First-principles data

Ti-substituted 2H-WSe2 (P63/mmc, 4.17% of W replaced, N_Ti = 6.7×10²⁰ cm⁻³), bulk layered compound, periodic impurities in the neutral charge state, lattice vectors from r2SCAN+rVV10 before doping, SOC off | LAK on r2SCAN+rVV10 geometries (remark: not checked against measurements; its carriers are neither clearly free nor bound) | magnetic moment per dopant 1.37 μB | magnetic moment on Ti 0.17 μB | magnetic moment on Ti's neighbors 0.02 μB